{"compound": "H2Se on low-cristobalite SiO2(101) with OSiMe3 and OH densities of 2.4 and 2.4 per nm², respectively", "system": "adsorbed without dissociation, 0.61/nm²", "method": "rev-vdW-DF2//r2SCAN+rVV10", "remark": "not checked against measurements; one of several forms of this termination", "E_ad (negative values indicate attraction to the surface) [eV]": -0.39}
{"compound": "SiH3(NMe2) adsorbed on hydroxylated rutile SnO2(110), with 4.7 terminal OH and 4.7 bridging OH per nm²", "system": "adsorbed without dissociation, 0.78/nm²", "method": "RPBE-D3//r2SCAN+rVV10", "remark": "not checked against measurements; depends on the slab's thickness", "E_ad (negative values indicate attraction to the surface) [eV]": -0.57}
{"compound": "O/m-ZrO2(001) (bare surface)", "system": "adsorbate loading of 0.93 per nm²", "method": "ωB97M-V//r2SCAN+rVV10", "remark": "not checked against measurements; the surface is metastable, as it has a lower form", "E_ad (negative values indicate attraction to the surface) [eV]": -2.91, "ΔE_ads relative to ½ O2(g) [eV]": -0.24}
{"compound": "BH3 adsorbed on Ru(10-15)", "method": "RPBE//rev-vdW-DF2", "remark": "the same calculation in rev-vdW-DF2 missed its lab check", "adsorption energy, with more negative values meaning stronger binding [eV]": -2.26}
{"compound": "CoCp(CO)2 adsorbed on bare Si(100), with buckled dimers (p(2×2))", "system": "adsorbed without dissociation, 0.85/nm²", "method": "HSE06-D3//r2SCAN+rVV10", "remark": "the same calculation in r2SCAN+rVV10 missed its lab check; partly dissociated, with a bond stretched by over 18%", "E_ad (negative values indicate attraction to the surface) [eV]": -2.11}
{"compound": "hexafluoroacetylacetone (enol) adsorbed on bare Si0.5Ge0.5(100), with buckled dimers (p(2×2))", "system": "adsorbed without dissociation, 0.82/nm²", "method": "HSE06-D3//r2SCAN+rVV10", "remark": "the same calculation in r2SCAN+rVV10 missed its lab check; one random arrangement of the alloy", "E_ad (negative values indicate attraction to the surface) [eV]": -2.56}
{"compound": "Me2S adsorbed on hydroxylated α-Al2O3(0001), with 15.3 bridging OH per nm²", "system": "coverage 0.73 per nm², intact", "method": "r2SCAN+rVV10", "remark": "not checked against measurements", "E_ad (negative values indicate attraction to the surface) [eV]": -0.53}
{"compound": "acetic acid adsorbed on bare Ge(100), with buckled dimers (p(2×2))", "system": "adsorbed without dissociation, 0.78/nm²", "method": "r2SCAN+rVV10", "remark": "this method missed its lab check", "E_ad (negative values indicate attraction to the surface) [eV]": -1.00}
{"compound": "atomic F adsorbed on Ru/Si-terminated CsCl-type RuSi(110)", "method": "RPBE//rev-vdW-DF2", "remark": "the same calculation in rev-vdW-DF2 missed its lab check", "adsorption energy, with more negative values meaning stronger binding [eV]": -4.31, "E_form using HF gas and H2 gas as references [eV]": -0.63}
{"compound": "atomic F adsorbed on Pt(111), with a quarter layer of O in fcc hollows (2×2)", "system": "adsorbate loading of 0.94 per nm²", "method": "RPBE", "remark": "not checked against measurements", "E_ad (negative values indicate attraction to the surface) [eV]": -2.70, "ΔE_ads relative to ½ F2(g) [eV]": -1.72}
{"compound": "CO on the Si-precovered (15.7 atoms nm⁻²), Si-terminated tetragonal MoSi2(112) surface", "system": "surface cell area 1.65 nm²", "method": "RPBE//rev-vdW-DF2", "remark": "the same calculation in rev-vdW-DF2 missed its lab check on clean surfaces; the surface itself rearranges; the layer rearranges into a lower form than its reference; the search may have missed a lower arrangement of the layer; the layer is metastable", "adsorption energy, with more negative values meaning stronger binding [eV]": -0.64}
{"compound": "Hf(NMe2)4 adsorbed on bare Mo(110)", "system": "coverage 0.89 per nm², intact", "method": "vdW-DF2", "remark": "the same calculation in r2SCAN+rVV10 missed its lab check", "E_ad (negative values indicate attraction to the surface) [eV]": -1.78}